{"compound": "TaIrSi2", "space_group": "Pmc2_1, no. 26", "method": "DFT-PBEsol", "frequency of the lowest Γ-point optical mode (negative values denote imaginary frequencies) [cm⁻¹]": 75.15, "electron-phonon interaction constant lambda": 0.434, "300 K electron mean free path [nm]": 4.008}
{"compound": "ordered Rb2Te0.5Se0.5", "space_group": "P4/mmm, no. 123", "method": "PBEsol+D3(BJ)-ATM", "frequency of the lowest Γ-point optical mode (negative values denote imaginary frequencies) [cm⁻¹]": 51.80}
{"compound": "3R-WS2", "space_group": "R3m", "method": "DFT (LDA)", "frequency of the lowest Γ-point optical mode (negative values denote imaginary frequencies) [cm⁻¹]": 300.5}
{"compound": "CaBeZn2O4", "space_group": "I-42m, no. 121", "method": "DFT-PBEsol", "frequency of the lowest Γ-point optical mode (negative values denote imaginary frequencies) [cm⁻¹]": 142.7}